Calculated properties

Q: What does r2SCAN+rVV10 give for AlB3N4 (Cm) (+0.8% uniaxial strain along [100])?
A: The cell parameter a is 5.845 Å, the lattice parameter b is 2.593 Å, the c-axis lattice parameter is 9.135 Å, the density is 2.816 g/cm3, the average nearest-neighbor distance ⟨dNN⟩ is 1.512 Å and the minimum first-shell distance around B is 1.465 Å.

Task: estimate the DFT-r2SCAN result for HfZrSn2S8 (I-4m2).
Answer: cell parameter a 8.393 Å, c-axis lattice parameter 8.078 Å, density 4.457 g/cm3 and average nearest-neighbor distance ⟨dNN⟩ 2.431 Å